DFT results

formula	space group	case	theory	remark	result
PbCd2S3	Cc, no. 9	-1.2% uniaxial strain parallel to [010]	PBEsol	-	effective mass of electrons 0.70 m₀
AgCuBr2	P-4m2, no. 115	-	r²SCAN+D3(BJ)	doubtful: it includes the strain energy of another functional's geometry	formation energy from the elements -0.39 eV atom⁻¹